Calculated properties

r2SCAN molecular dynamics predicts that the recoil ejection of H from the surface of α-cristobalite SiO2(101) with 4.9 single silanols per nm², then modified (added HCl: 3.7 per nm²) (kick along the outward normal to the H atom and not to its ligands, which has 1 H-Cl bond to the surface or its ligands and lies 0.40 Å below the highest atom, 1.63 nm² cell at 0 K) (remark: not checked against measurements; from the kinematics of one elastic head-on hit from behind, so not a sputtering threshold) has a lowest helium ion kinetic energy that can impart the threshold recoil of 9.27 eV, a lowest neon ion kinetic energy that can impart the threshold recoil of 32.9 eV, a lowest argon ion kinetic energy that can impart the threshold recoil of 62.1 eV, a lowest krypton ion kinetic energy that can impart the threshold recoil of 127 eV, a lowest xenon ion kinetic energy that can impart the threshold recoil of 197 eV and a min. e-beam energy for threshold recoil of 2.73 keV.
r2SCAN molecular dynamics predicts that the recoil ejection of S from the surface of initially bare Mo(110), then modified (added S: 4.8 per nm²) (kick along the outward normal to the S atom, which has 3 S-Mo bonds to the surface and is outermost, 0.84 nm² cell at 0 K) (remark: this method missed its lab check on differences between elements' cohesive energies; from the kinematics of one elastic head-on hit from behind, so not a sputtering threshold) has a lowest helium ion kinetic energy that can impart the threshold recoil of 15.5 eV, a lowest neon ion kinetic energy that can impart the threshold recoil of 6.47 eV, a lowest argon ion kinetic energy that can impart the threshold recoil of 6.21 eV, a lowest krypton ion kinetic energy that can impart the threshold recoil of 7.66 eV, a lowest xenon ion kinetic energy that can impart the threshold recoil of 9.72 eV and a min. e-beam energy for threshold recoil of 82.9 keV.
r2SCAN molecular dynamics gives the recoil ejection of Hf from the surface of adsorbate-free amorphous HfO2 (kick along the outward normal to the Hf atom, which has 5 Hf-O bonds to the surface and lies 1.85 Å below the highest atom, 1.19 nm² cell at 0 K) (remark: not checked against measurements; may be off, as the trajectory didn't conserve energy well; a weaker kick sends it skimming sideways, and might free it in the end; a learned potential made the glass; from the kinematics of one elastic head-on hit from behind, so not a sputtering threshold) a lowest helium ion kinetic energy that can impart the threshold recoil of 222 eV, a lowest neon ion kinetic energy that can impart the threshold recoil of 52.1 eV, a lowest argon ion kinetic energy that can impart the threshold recoil of 31.8 eV, a lowest krypton ion kinetic energy that can impart the threshold recoil of 21.9 eV, a lowest xenon ion kinetic energy that can impart the threshold recoil of 19.5 eV and a min. e-beam energy for threshold recoil of 846 keV.
r2SCAN molecular dynamics gives the recoil ejection of Ga from the surface of GaN(10-10) surface without adsorbates (kick along the outward normal to the Ga atom, which has 3 Ga-N bonds to the surface and lies 0.26 Å below the highest atom, 0.99 nm² cell at 0 K) (remark: not checked against measurements; from the kinematics of one elastic head-on hit from behind, so not a sputtering threshold) a lowest helium ion kinetic energy that can impart the threshold recoil of 49.5 eV, a lowest neon ion kinetic energy that can impart the threshold recoil of 14.6 eV, a lowest argon ion kinetic energy that can impart the threshold recoil of 11.0 eV, a lowest krypton ion kinetic energy that can impart the threshold recoil of 10.2 eV, a lowest xenon ion kinetic energy that can impart the threshold recoil of 11.2 eV and a min. e-beam energy for threshold recoil of 258 keV.